First-principles data

r²SCAN predicts that Nb3MoRu4 (No. 47) (pressure: 20 GPa) has a lattice parameter a of 2.913 angstrom, a b-axis lattice constant of 5.845 angstrom, a c-axis lattice parameter of 6.823 angstrom, a density ρ of 11.13 g/cm^3, a ⟨dNN⟩ of 2.662 angstrom and a shortest Mo–neighbor distance in the first coordination shell of 2.646 angstrom.
GGA-PBE gives TlInBi2 (No. 123) a lattice parameter a of 4.903 angstrom, a c-axis lattice parameter of 5.201 angstrom, a density ρ of 9.790 g/cm^3 and a ⟨dNN⟩ of 3.467 angstrom.
GGA-PBE predicts that PbF2 (Fm-3m) has a lattice parameter a of 5.995 angstrom, a density ρ of 7.560 g/cm^3 and a ⟨dNN⟩ of 2.596 angstrom. In experiments on it, a = 5.94 Å (β, fluorite) and the density is 7.76 g/cm³ (fluorite, 298 K, X-ray density).
GGA-PBEsol gives NbVO5 (No. 8) (pressure: 8 GPa) a lattice parameter a of 12.16 angstrom, a b-axis lattice constant of 3.649 angstrom, a c-axis lattice parameter of 3.877 angstrom, a density ρ of 4.320 g/cm^3, a ⟨dNN⟩ of 1.761 angstrom and a shortest O–neighbor distance in the first coordination shell of 1.605 angstrom.
GGA-PBEsol predicts that WMo2N3 (No. 12) (-1.2% [001] uniaxial strain) has a lattice parameter a of 14.77 angstrom, a b-axis lattice constant of 2.835 angstrom, a c-axis lattice parameter of 5.608 angstrom, a density ρ of 11.82 g/cm^3, a ⟨dNN⟩ of 2.148 angstrom and a shortest W–neighbor distance in the first coordination shell of 2.140 angstrom.
GGA-PBEsol gives Fe3Co2Ni7 (P-4m2) a lattice parameter a of 3.501 angstrom, a c-axis lattice parameter of 10.36 angstrom, a density ρ of 9.109 g/cm^3, a ⟨dNN⟩ of 2.450 angstrom, a shortest Co–neighbor distance in the first coordination shell of 2.445 angstrom and a longest Co–X distance (X = first-shell neighbor) of 2.476 angstrom.
rev-vdW-DF2 predicts that PbSnBr2I2 (No. 6) ((001) in-plane biaxial strain of +0.8%) has a lattice parameter a of 7.752 angstrom, a b-axis lattice constant of 4.483 angstrom, a c-axis lattice parameter of 33.27 angstrom, a density ρ of 5.311 g/cm^3, a ⟨dNN⟩ of 3.097 angstrom and a shortest Sn–neighbor distance in the first coordination shell of 2.964 angstrom.
r²SCAN gives CaWO3 (No. 221) (pressure: 2 GPa) a lattice parameter a of 3.938 angstrom, a density ρ of 7.395 g/cm^3, a ⟨dNN⟩ of 2.132 angstrom, a shortest O–neighbor distance in the first coordination shell of 1.969 angstrom, a longest O–X distance (X = first-shell neighbor) of 1.969 angstrom and a volume change of -0.906 %.